DFT results

YLaAl$_{4}$ (space group F-43m, #216) was studied in PET-OMat-S (machine-learned potential), where its formation enthalpy equals -0.50 eV/atom.